[r2SCAN+rVV10] SrLa₂Bi₂ in P4/mbm: quadrupole coupling size (La) = 37.5 MHz, highest NQR line (La) = 7.63 MHz, field gradient Vzz (Bi) = -2.16 ×10²¹ V/m², field gradient's asymmetry (Bi) = 0.66, quadrupole coupling size (Bi) = 22.0 MHz, highest NQR line (Bi) = 3.53 MHz
[r²SCAN] CsAs4F13 in I-4: rms displacement along one axis at 298 K (Cs) = 0.192 Å, rms displacement along one axis at 298 K (As) = 0.159 Å, rms displacement along one axis at 298 K (F) = 0.202 Å